crystal; symmetry; system; theory; average isomer shift relative to InSb [mm/s]
antimonselite (Sb2Se3); -; Mössbauer hyperfine parameters of 121Sb; r²SCAN+rVV10; -4.63
Sb2Se; Cmm2, No. 35; Mössbauer hyperfine parameters of 121Sb; r²SCAN+rVV10; -3.63
Sr8Sb5I; I-4, No. 82; Mössbauer hyperfine parameters of 121Sb; r²SCAN+rVV10; 1.47
ordered Ga0.875Al0.125Sb; F-43m, No. 216; Mössbauer hyperfine parameters of 121Sb; r²SCAN+rVV10; 0.84
calcium titanium antimonide (CaTiSb3); Pbcm, No. 57; Mössbauer hyperfine parameters of 121Sb; r²SCAN+rVV10; -0.37
TiSb2; C2/m; 121Sb Mössbauer spectrum; DFT (r2SCAN); -0.69
CaSb2O(PO4)2; Pnma, No. 62; Mössbauer hyperfine parameters of 121Sb; DFT (r2SCAN); -10.30
La2Ir4Sb3As; P-4m2; 121Sb Mössbauer spectrum; DFT (r2SCAN); 2.44
SrPdZnSb2; P4/nmm; 121Sb Mössbauer spectrum; DFT (r2SCAN); 0.28
TiTaSi2Sb2; P4mm, No. 99; Mössbauer hyperfine parameters of 121Sb; DFT (r2SCAN); 0.39
SbSe; P-3m1, No. 164; Mössbauer hyperfine parameters of 121Sb; r²SCAN+rVV10; -5.72
robinsonite (Pb4Sb6S13); -; Mössbauer hyperfine parameters of 121Sb; r²SCAN+rVV10; -5.78
InSb2Se4Br; C2/m, No. 12; Mössbauer hyperfine parameters of 121Sb; r²SCAN+rVV10; -6.07
Bi3AlSb2O11; Pc, No. 7; Mössbauer hyperfine parameters of 121Sb; DFT (r2SCAN); 8.07
Rh4GeSb3; Pm, No. 6; Mössbauer hyperfine parameters of 121Sb; DFT (r2SCAN); 1.18
CaCuSb2; P4/nmm; 121Sb Mössbauer spectrum; DFT (r2SCAN); -0.47
CrV6Sb3O24; R3; 121Sb Mössbauer spectrum; DFT (r2SCAN); 9.11
Mg2Au2SbAs; Pm, No. 6; Mössbauer hyperfine parameters of 121Sb; DFT (r2SCAN); 0.55
SnSb4Te7; P21/m; 121Sb Mössbauer spectrum; r²SCAN+rVV10; -5.70
CaRhSb2; R3m; 121Sb Mössbauer spectrum; r²SCAN+rVV10; 0.54
strontium rhodium antimonide (Sr3RhSb3); C2/m, No. 12; Mössbauer hyperfine parameters of 121Sb; r²SCAN+rVV10; 0.83
Ba2Sr4Sb3F2; I4/mmm, No. 139; Mössbauer hyperfine parameters of 121Sb; r²SCAN+rVV10; 1.54
calcium dysprosium antimonide (Ca3DySb3); Cc, No. 9; Mössbauer hyperfine parameters of 121Sb; r²SCAN+rVV10; 1.49
La6BiSb3Te2; C2/m; 121Sb Mössbauer spectrum; r²SCAN+rVV10; 1.17
Sr2Pd4PtSb3; P-4m2; 121Sb Mössbauer spectrum; DFT (r2SCAN); 1.08
manganese iron antimonide (MnFeSb6); C2/m, No. 12; Mössbauer hyperfine parameters of 121Sb; r²SCAN+rVV10; -0.71
V2FeRuSb2; Pm; 121Sb Mössbauer spectrum; DFT (r2SCAN); 2.90
MnPt3Sb8; R-3; 121Sb Mössbauer spectrum; DFT (r2SCAN); -0.46
La4Sb3Se; P2/c; 121Sb Mössbauer spectrum; r²SCAN+rVV10; 1.11
strontium nickel antimonide (SrNi5Sb3); Cmcm, No. 63; Mössbauer hyperfine parameters of 121Sb; DFT (r2SCAN); 2.20
lanthanum zirconium rhodium antimonide (La2ZrRh4Sb3); P-4m2, No. 115; Mössbauer hyperfine parameters of 121Sb; DFT (r2SCAN); 2.36
Sb3PoBr7; Cm, No. 8; Mössbauer hyperfine parameters of 121Sb; r²SCAN+rVV10; -8.40